{"formula": "B20 cobalt monosilicide", "sg": "P213", "case": "ε_[110] = -1.5%, uniaxial", "xc": "GGA-PBEsol", "atomic volume [Å3/atom]": 10.5}
{"formula": "RuIr", "sg": "P-6m2", "case": "-3.6% biaxial strain in the (0001) plane", "xc": "GGA-PBEsol", "electronic density of states near the Fermi level (within about 0.2 eV) [states/eV per atom]": 0.938, "mean magnitude of the group velocity on the Fermi surface [10⁵ m/s]": 5.711, "direction-averaged in-plane stress σ_ip (positive for tension) [GPa]": -33.68}
{"formula": "CdSbGaS4", "sg": "I-4", "xc": "PET-OMAD-S (machine-learned potential)", "lowest optical phonon frequency at Γ (imaginary shown as negative) [1/cm]": 46.49}
{"formula": "ZrFe6Si6", "sg": "P6/mmm", "xc": "PET-OMat-S (machine-learned potential)", "remark": "not the ground state; without LO-TO splitting", "highest optical phonon frequency at Γ [1/cm]": 473}
{"formula": "AlRuBi2O6", "sg": "Fm-3m", "xc": "GGA-PBEsol", "atomic volume [Å3/atom]": 11.4}
{"formula": "V2Hf3N5", "sg": "Immm", "xc": "PET-OMat-S (machine-learned potential)", "remark": "without LO-TO splitting", "highest optical phonon frequency at Γ [1/cm]": 567}
{"formula": "Al3In5N8", "sg": "P1", "xc": "GGA-PBEsol", "energy relative to the C2/m ordering with 50% unlike pairs [meV atom⁻¹]": -244.9}
{"formula": "Pb2SSe", "case": "free-standing 2D crystal", "xc": "HSE06@PBE", "remark": "doubtful: the k-points may have missed a band edge, or a crossing of bands", "calculated bandgap [eV]": 1.37}